Calculated properties

With rev-vdW-DF2, we obtain for the reaction SiClF3* → SiClF2* + F* on Si/Ti-terminated Ti5Si3(0001) (remark: the program warned about an electronic state; the barrier may be too low, as DFT didn't follow the whole path) a TS Si···F distance (bond cleavage) of 2.28 Å, a magnitude of the imaginary frequency at the transition state in the rigid-slab approximation of 78 cm-1, a net atomic Bader charges summed over the adsorbate in the transition state of -1.33 e and a zero-point energy contribution to the forward activation barrier of -0.02 eV.